Simulation summary

compound; functional; remark; N-Si bond length in the transition state (breaking bond) [Å]; magnitude of the imaginary vibrational wavenumber at the saddle point, slab kept rigid [cm⁻¹]; Q_ads^TS (Bader, net) [e]; change in forward activation energy on including zero-point energy [eV]
splitting of SiClN(CH3)2* into N(CH3)2* + SiCl* on the mixed silicon/titanium-terminated Ti5Si3(0001) surface; rev-vdW-DF2; the program warned about an electronic state; 3.46; 118; -1.26; -0.06